formula, case, method, remark, result
surface step CH2* + O* → CH* + OH* on the (100) face of rhodium, -, optB88-vdW//rev-vdW-DF2, the same calculation in rev-vdW-DF2 missed its lab check, E_a relative to separately adsorbed reactants 0.76 eV
the reaction Cu(Cp)* + H* → Cu* + CpH* on Al/Cu-terminated η2-CuAl(001) (axes b < c < a), -, RPBE//rev-vdW-DF2, "the saddle is only one stage's, and another may be higher; DFT didn't follow the whole path", E_a relative to separately adsorbed reactants 1.45 eV
adsorbed TiBr4 reacting with adsorbed H to give adsorbed TiBr3 plus adsorbed HBr on the Al-terminated (110) surface of Al3Ti precovered with 17.1 H per nm², periodic surface cell of 1.4 square nanometres, RPBE//rev-vdW-DF2, "the barrier may be too high, as the path starts above the reactants' lowest state; the layer rearranges into a higher form than its reference, and a lower one may exist; the search may have missed a lower arrangement of the layer", E_a relative to separately adsorbed reactants 2.73 eV
reaction NiCp(NO)* + H* → Ni(NO)* + CpH* on Ni-terminated δ-Ni2Si(100) (axes b < a < c) precovered with 7.6 H per nm², periodic surface cell of 1.05 square nanometres, rev-vdW-DF2, "this method missed its lab check on clean surfaces' barriers; the layer rearranges into a higher form than its reference, and a lower one may exist; the surface itself rearranges; the barrier may be too low, as DFT didn't follow the whole path; DFT didn't follow the whole path", E_a relative to separately adsorbed reactants 0.76 eV
MoOCl4* + Si* → MoOCl3* + SiCl* on Si-terminated Mo3Si(110) with a Si precoverage of 8.9 per nm², periodic surface cell of 1.35 square nanometres, rev-vdW-DF2, "this method missed its lab check on clean surfaces' barriers; an adsorbed state may be short-lived; it may split as it lands; only an estimate, as no saddle converged", E_a relative to separately adsorbed reactants 0.06 eV
reaction Al(CH3)3I* + Cu* → Al(CH3)2I* + Cu(CH3)* on Al/Cu-terminated θ-CuAl2(101), -, RPBE//rev-vdW-DF2, "the saddle is only one stage's, and another may be higher; DFT didn't follow the whole path", E_a relative to separately adsorbed reactants 0.57 eV
step in which adsorbed Si2H6 and adsorbed F react to give adsorbed SiH3SiH2 and adsorbed HF on Si/Ti-terminated Ti5Si3(0001), -, RPBE//rev-vdW-DF2, the program warned about an electronic state; a much lower path may exist, E_a relative to separately adsorbed reactants 2.66 eV
boron-assisted abstraction MoO2F2* + B* → MoO2F* + BF* on Mo(110) precovered with 23.2 B per nm², periodic surface cell of 1.12 square nanometres, rev-vdW-DF2, this method missed its lab check on clean surfaces' barriers, E_a relative to separately adsorbed reactants 1.16 eV; difference in gas-referenced transition-state energy between the covered and clean surfaces (covered − clean) 2.09 eV
reaction of adsorbed Pt(acac) with adsorbed O to give adsorbed Pt and adsorbed CH3C(O)2CHC(CH3)O on Pt(111), acac: acetylacetonate, r2SCAN+rVV10//rev-vdW-DF2, "the same calculation in rev-vdW-DF2 missed its lab check; the path may rise further; the barrier may be too low, as DFT didn't follow the whole path; only an estimate, as no saddle converged", E_a relative to separately adsorbed reactants 1.62 eV
conversion of adsorbed RuCl2(CO)3 and adsorbed AlCl2 into adsorbed RuCl(CO)3 and adsorbed AlCl3 on Al/Ru-terminated RuAl(110), -, rev-vdW-DF2, this method missed its lab check; the saddle has no imaginary mode on a rigid slab, E_a relative to separately adsorbed reactants 0.30 eV
reaction of surface-bound MoBr4 with one hydrogen adatom that leaves MoBr3 and HBr adsorbed on the Mo/N-terminated (001) face of beta-phase Mo2N, -, rev-vdW-DF2, "this method missed its lab check; the program warned about an electronic state; close to its periodic image, so may depend on the cell's size; a much lower path may exist; the path's real top is probably higher; probably too high; only an estimate, as no saddle converged; a reactant or product has no intact minimum", E_a relative to separately adsorbed reactants 2.77 eV
reaction Ru(PhEt)(chd)* + O* → Ru(PhEt)* + cyclo[CH(O)CH2CH2CHCHCH]* on Ru(0001) precovered with 5.0 O per nm², "1.59 nm² cell, PhEt: ethylbenzene, chd: 1,3-cyclohexadiene", rev-vdW-DF2, "this method missed its lab check on clean surfaces' barriers; the barrier may be too high, as the path starts above the reactants' lowest state; the path may rise further; only an estimate, as no saddle converged", E_a relative to separately adsorbed reactants 2.79 eV
reaction Al(CH3CH(CH2)CH3)2* + Ni(tmeda)Cl2* → Al(CH3CH(CH2)CH3)2Cl* + Ni(tmeda)Cl* on Al-terminated Ni2Al3(10-11), tmeda: tetramethylethylenediamine, optB88-vdW//rev-vdW-DF2, "the same calculation in rev-vdW-DF2 missed its lab check; only an estimate, as no saddle converged", E_a relative to separately adsorbed reactants 1.00 eV
chlorine-assisted abstraction HCOOH* + Cl* → HCOO* + HCl* on Ir(111) precovered with 7.8 Cl per nm², periodic surface cell of 1.03 square nanometres, rev-vdW-DF2, this method missed its lab check on clean surfaces' barriers; the search may have missed a lower arrangement of the layer, E_a relative to separately adsorbed reactants 0.67 eV; reverse activation energy relative to the separately adsorbed products 0.53 eV
the reaction Ti(CH3)* + H* → Ti* + CH4* on Si/Ti-terminated C54-TiSi2(131) (axes a < b < c), -, optB88-vdW//rev-vdW-DF2, "the same calculation in rev-vdW-DF2 missed its lab check; the saddle is only one stage's, and another may be higher; DFT didn't follow the whole path", E_a relative to separately adsorbed reactants 0.94 eV
reaction ZrCp2Cl2* + H* → ZrCpCl2* + CpH* on Si-terminated ZrSi2(021) (axes c < a < b), -, r2SCAN+rVV10//rev-vdW-DF2, "the same calculation in rev-vdW-DF2 missed its lab check; the barrier may be far too high, as the path may not begin at the reactant's lowest pose; DFT didn't follow the whole path", E_a relative to separately adsorbed reactants 1.65 eV